Task: estimate the GGA-PBEsol result for a substitutional gold impurity at the zinc site (Au_{Zn}) (5-fold site) in CaPdZn2Ge (C2) (1 in 10) (remark: doubtful: it relaxed to a cell whose proportions differ from the given one's by over 8%).
Answer: substitution energy -0.33 eV

Task: estimate the GGA-PBEsol result for a substitutional zinc impurity at the silicon site (Zn_{Si}) in Mg3Y3PtSi2 (P31m) (1 in 12).
Answer: substitution energy 1.38 eV

Task: estimate the vdW-DF-cx result for a substitutional lead impurity at the tin site (Pb_{Sn}) (site 2 of 2) in CuSn2Sb3 (Cc) (1 in 12) (remark: doubtful: it includes the strain energy of another functional's geometry).
Answer: substitution energy 0.45 eV

Q: What does GGA-PBEsol give for a substitutional phosphorus impurity at the indium site (P_{In}) in chalcopyrite silver indium selenide (1 in 10)?
A: The substitution energy is 2.45 eV.

Task: estimate the r2SCAN meta-GGA result for a substitutional tantalum impurity at the zirconium site (Ta_{Zr}) in Zr2TiSn (P4/mmm) (1 in 16).
Answer: substitution energy 0.62 eV

Task: estimate the r2SCAN+D3(BJ) result for a substitutional arsenic impurity at the nitrogen site (As_{N}) in delta′-niobium nitride (P6_3/mmc) (1 in 18).
Answer: substitution energy 5.72 eV

Task: estimate the PET-MAD-S 1.6 (machine-learned potential) result for a substitutional antimony impurity at the germanium site (Sb_{Ge}) in BaAu3Ge (C2/m) (1 in 6).
Answer: substitution energy -0.02 eV

Task: estimate the GGA-PBEsol result for a substitutional lead impurity at the aluminum site (Pb_{Al}) (site 2 of 2) in MgZr12Al3 (P4/mmm) (1 in 6).
Answer: substitution energy 0.42 eV

Task: estimate the PET-MAD-S 1.6 (machine-learned potential) result for a substitutional indium impurity at the germanium site (In_{Ge}) (site 8 of 11) in Ge11Si5 (Cm) (1 in 33).
Answer: substitution energy 0.64 eV

Task: estimate the SevenNet-l3i5 (machine-learned potential) result for a substitutional gold impurity at the palladium site (Au_{Pd}) (site 3 of 3) in Sr2Pd4Ge3Si (P-4m2) (1 in 16).
Answer: substitution energy 0.40 eV

Q: What does GGA-PBEsol give for a substitutional hafnium impurity at the lanthanum site (Hf_{La}) in SrLaAgSe3 (C2/m) (1 in 6)?
A: The substitution energy is 2.27 eV.

Task: estimate the r2SCAN meta-GGA result for Te substituting for Ge in rutile GeO2 (P42/mnm) (1 in 8) (remark: doubtful).
Answer: substitution energy 4.94 eV